DFT results

[r2SCAN meta-GGA] RbC2O2 (space group P-1): lattice constant b = 6.293 Å
[r2SCAN+SOC] orthorhombic ordered In0.8Ga0.2N (space group No. 44), (100) facet, 3.4 Å film: ionization potential = 5.44 eV
[DFT (PBEsol)] hexagonal C2 Sc4 Se1 Sn1 (space group No. 187), (11-20) facet, 6.8 Å film: work function = 2.96 eV
[DFT (PBEsol)] tetragonal C1 Cr1 N1 Ti1 (space group No. 99), (110) facet, 10.4 Å film (remark: doubtful): work function = 3.95 eV